Calculated properties

When LaTiNbO6 (P-31c) is calculated with DFT-r2SCAN, the occupation n_5d per La atom is 1.0, the mean energy of the filled lanthanum 5d states measured from the valence band edge is -2.58 eV, the occupation n_4f per La atom is 0.2, the mean energy of the filled lanthanum 4f states measured from the valence band edge is -1.48 eV, the occupation n_3d per Ti atom is 1.9 and the mean energy of the filled titanium 3d states measured from the valence band edge is -2.87 eV.
When SnGe₃Te₄ (R3m) is calculated with r2SCAN+rVV10, the occupation n_5s per Sn atom is 1.8, the mean energy of the filled tin 5s states measured from the valence band edge is -6.66 eV, the occupation n_5p per Sn atom is 2.1, the occupation n_4s per Ge atom is 1.9, the mean energy of the filled germanium 4s states measured from the valence band edge is -7.97 eV and the occupation n_4p per Ge atom is 2.2.
We ran DFT-r2SCAN on La₆Ir₃Se (P2₁/m) and found that its occupation n_4p per Se atom is 4.6 and its mean energy of the filled selenium 4p states measured from the Fermi level is -3.88 eV.
We ran DFT-r2SCAN on TiCuAu4 (Pmmm) and found that its occupation n_3d per Ti atom is 2.9, its mean energy of the filled titanium 3d states measured from the Fermi level is -2.14 eV, its occupation n_3d per Cu atom is 9.8, its mean energy of the filled copper 3d states measured from the Fermi level is -2.32 eV, its occupation n_5d per Au atom is 9.7 and its mean energy of the filled gold 5d states measured from the Fermi level is -4.81 eV.